- V₂AlC (vanadium aluminum carbide) in P6₃/mmc, vacancy-assisted Sb migration, substitutional on the Al site, paired with V_Al: PBEsol on r²SCAN geometries (remark: the same calculation in r2SCAN missed its lab check) activation energy for diffusion with a frozen-in vacancy concentration 0.35 eV
- MoSi₂ (molybdenum disilicide) in I4/mmm, vacancy-assisted Ca migration, substitutional on the Si site, paired with V_Si: r²SCAN (remark: this method missed its lab check; may not be converged with the cell's size) activation energy for diffusion with a frozen-in vacancy concentration 0.24 eV
- TiSi (titanium monosilicide) in Pnma, vacancy-assisted Ir migration, replacing silicon, paired with a silicon vacancy, with b < c < a: optB86b-vdW on r²SCAN geometries (remark: the same calculation in r2SCAN missed its lab check; an upper bound) activation energy for diffusion with a frozen-in vacancy concentration 2.37 eV
- Mo₃Si (trimolybdenum silicide) in Pm3̄n, vacancy-assisted Re migration, substitutional on the Mo site, paired with V_Mo: PBEsol on r²SCAN geometries (remark: the same calculation in r2SCAN missed its lab check) activation energy for diffusion with a frozen-in vacancy concentration 2.89 eV
- Nb₂N (diniobium nitride) in P3̄1m, vacancy-assisted Li migration, substitutional on the Nb site, paired with V_Nb: r²SCAN (remark: this method missed its lab check) activation energy for diffusion with a frozen-in vacancy concentration 2.85 eV
- NbN (niobium nitride) in P6̄m2, vacancy-assisted Rh migration, substitutional on the Nb site, paired with V_Nb: PBEsol on r²SCAN geometries (remark: the same calculation in r2SCAN missed its lab check) activation energy for diffusion with a frozen-in vacancy concentration 2.20 eV
- MoC (molybdenum monocarbide) in P6̄m2, vacancy-assisted Rh migration, substitutional on the Mo site, paired with V_Mo: PBEsol on r²SCAN geometries (remark: the same calculation in r2SCAN missed its lab check) activation energy for diffusion with a frozen-in vacancy concentration 3.05 eV
- V₂N (divanadium nitride) in P3̄1m, vacancy-assisted Bi migration, on the V sublattice, in a pair with one V vacancy: optB86b-vdW on r²SCAN geometries (remark: the same calculation in r2SCAN missed its lab check) activation energy for diffusion with a frozen-in vacancy concentration 0.59 eV
- TaSi2 in P6222, Ca migration by the vacancy mechanism, on Si's site, paired with a vacancy of Si: r²SCAN (remark: this method missed its lab check) activation energy for diffusion with a frozen-in vacancy concentration 0.61 eV
- Ti2CN in I41/amd, Nb migration by the vacancy mechanism, an ordered alloy, on Ti's site, paired with a vacancy of Ti: optB86b-vdW on r²SCAN geometries (remark: the same calculation in r2SCAN missed its lab check) activation energy for diffusion with a frozen-in vacancy concentration 4.48 eV
- ZrSi₂ (zirconium disilicide) in Cmcm, vacancy-assisted vanadium migration, replacing Zr, paired with a vacancy on the Zr sublattice, axis lengths c < a < b: r²SCAN (remark: this method missed its lab check; an upper bound) activation energy for diffusion with a frozen-in vacancy concentration 4.15 eV
- TiTaN₂ in I4₁/amd, vacancy-assisted Bi migration, alloy with ordered site occupancy, diffusing atom at a N lattice site, forming a pair with a missing N atom: r²SCAN (remark: this method missed its lab check) activation energy for diffusion with a frozen-in vacancy concentration 2.28 eV
- NbAl3 in I4/mmm, V migration by the vacancy mechanism, on Al's site, paired with a vacancy of Al: optB86b-vdW on r²SCAN geometries (remark: the same calculation in r2SCAN missed its lab check; an upper bound) activation energy for diffusion with a frozen-in vacancy concentration 0.84 eV
- Ta₂C (tantalum hemicarbide) in P3̄m1, vacancy-assisted Y migration, substitutional on the Ta site, paired with V_Ta: RPBE on r²SCAN geometries (remark: the same calculation in r2SCAN missed its lab check) activation energy for diffusion with a frozen-in vacancy concentration 2.97 eV
- Ta₂N (ditantalum nitride) in P3̄1m, vacancy-assisted Fe migration, substitutional on the Ta site, paired with V_Ta: RPBE on r²SCAN geometries (remark: the same calculation in r2SCAN missed its lab check) activation energy for diffusion with a frozen-in vacancy concentration 2.73 eV
- MoP (molybdenum phosphide) in P6̄m2, vacancy-assisted Li migration, substitutional on the Mo site, paired with V_Mo: r²SCAN (remark: this method missed its lab check; a structure wasn't relaxed in its final electronic state; a saddle isn't fully relaxed) activation energy for diffusion with a frozen-in vacancy concentration 3.72 eV
- TiSi2 in Fddd, Bi migration by the vacancy mechanism, on Si's site, paired with a vacancy of Si, axes a < b < c: RPBE on r²SCAN geometries (remark: the same calculation in r2SCAN missed its lab check) activation energy for diffusion with a frozen-in vacancy concentration 0.42 eV
- MoN (molybdenum mononitride) in Pnma, vacancy-assisted Au migration, replacing molybdenum, paired with a molybdenum vacancy, with b < c < a: PBEsol on r²SCAN geometries (remark: the same calculation in r2SCAN missed its lab check; the perfect host can distort, which makes this less sure; a structure wasn't relaxed in its final electronic state) activation energy for diffusion with a frozen-in vacancy concentration 2.46 eV
- NiAl (nickel monoaluminide) in Pm3̄m, vacancy-assisted Be migration, substitutional on the Al site, paired with V_Al: RPBE on r²SCAN geometries (remark: the same calculation in r2SCAN missed its lab check; an upper bound) activation energy for diffusion with a frozen-in vacancy concentration 1.76 eV
- Ni₂Al₃ in P3̄m1, vacancy-assisted vanadium migration, substitutional on the Ni site, paired with V_Ni: optB86b-vdW on r²SCAN geometries (remark: the same calculation in r2SCAN missed its lab check; an upper bound) activation energy for diffusion with a frozen-in vacancy concentration 1.60 eV
- CoSi₂ (cobalt disilicide) in Fm3̄m, vacancy-assisted Os migration, substitutional on the Co site, paired with V_Co: optB86b-vdW on r²SCAN geometries (remark: the same calculation in r2SCAN missed its lab check; an upper bound) activation energy for diffusion with a frozen-in vacancy concentration 1.96 eV
- W₂C (ditungsten carbide) in P3̄1m, vacancy-assisted Zr migration, substitutional on the W site, paired with V_W: optB86b-vdW on r²SCAN geometries (remark: the same calculation in r2SCAN missed its lab check) activation energy for diffusion with a frozen-in vacancy concentration 2.98 eV